Crystal; Symmetry; System; Functional; Remark; Result
SSeSn; P63mc, hexagonal; substitutional arsenic impurity at the selenium site (As_Se), (0001) biaxial strain ε∥ = +0.75% (ordered-cell indexing), 1 of 8 sublattice sites; HSE06+D3(BJ); -; "calculated ε(lowest unoccupied) − ε(highest occupied) 0.000 eV; largest local magnetic moment (spin contribution) 0.260 μ_B"
Ag2CuSn; Pmm2, orthorhombic; -; MACE-MPA-0 (machine-learned potential); -; formation enthalpy 0.05 eV atom⁻¹
B20 CoGe; -; (001) surface plane, 9.2 Å thick film; LDA; -; work function φ 4.50 eV
La2O6ScY; Pm, monoclinic; -; PBE; -; electron effective mass m* 0.66 mₑ
HfZrN2; I41/amd; (001) surface, 6.8 Å film; PBE; doubtful: it includes the strain energy of another functional's geometry; surface formation energy 1.36 J m-2
tetragonal C2La; I4/mmm, tetragonal; neutral interstitial carbon (C_i), 24-site supercell, μ_C at the C-rich limit; MACE-MPA-0 (machine-learned potential); -; defect formation energy 1.15 eV
C2NbTa3; P2/m, monoclinic; substitutional boron impurity at the carbon site (B_C) (site 2 of 4), 12.5% B substitution; PBEsol; -; near-Fermi-level density of states (DOS, window half-width ≈ 0.4 eV) 0.403 states/eV per atom
scrutinyite (O2Pb); -; neutral interstitial oxygen (O_i), 24-site supercell, μ_Pb at the Pb-rich limit; PBEsol; -; defect formation energy 3.04 eV